Calculated properties

GGA-PBE run on Ni4AlSi3 (Pmc2_1, orthorhombic) finished: net magnetic moment μ = 0.00 Bohr magnetons per atom
GGA-PBEsol run on VCoSi (F-43m, cubic) finished: cell parameter a = 5.375 Å, theoretical density = 5.901 g/cm3, average nearest-neighbor distance ⟨dNN⟩ = 2.327 Å